Simulation summary

DFT-r2SCAN gives Se in dilute solid solution in ZrTi7N8 (space group Fm-3m) a heat of solution of selenium on the nitrogen sublattice of 1.41 eV, an E_sol(Se_N) at the solubility limit of 3.53 eV and a ΔV per Se-for-N substitution of 15.1 Å3.